DFT results

Calculations on InF3 in R-3c with mBJ yield a mean electron mass of 0.66 m_e.
Calculations on CdSnZn2Te4 in I-4 with TASK yield a mean electron mass of 0.24 m_e.
With r²SCAN, we obtain for Cu2ZnCl4 in I-42m a mean electron mass of 0.35 m_e.
With PBEsol, we obtain for ordered In0.25Al0.75P0.5Sb0.25As0.25 in Cm ((100) in-plane biaxial strain of +2%, no out-of-plane cell relaxation) a mean electron mass of 0.12 m_e.
Calculations on C6H14Se5 in C2 (at 3 GPa) with MS-B86bl yield a mean electron mass of 0.94 m_e.
Calculations on C10H4N2S2 in P-1 (4 GPa) with TASK yield a mean electron mass of 1.82 m_e.
Calculations on cubic BAs in F-43m with GFN1-xTB (tight binding) yield a mean electron mass of 0.35 m_e.
Calculations on Sr6TeS4Se in C2/m (1.5 GPa) with r²SCAN (remark: doubtful) yield a mean electron mass of 0.40 m_e.
Calculations on MgCdCoAs2O8 in P1 ((001) in-plane biaxial strain of +1.6%, no out-of-plane cell relaxation) with r²SCAN (remark: doubtful: the result may have an error that comes from the set-up or the analysis) yield a mean electron mass of 0.45 m_e.
With LDA, we obtain for C2Br3N in P21/c (1.5 GPa) a mean electron mass of 1.75 m_e.
With PBEsol, we obtain for Pb3MgS4 in P4/mmm (+3% biaxial strain parallel to (001)) (remark: doubtful: the gap is so narrow that the bands may be inverted) a mean electron mass of 0.15 m_e.
With r²SCAN, we obtain for ordered HfSi0.5Ge0.5O4 in I-4m2 a mean electron mass of 0.59 m_e.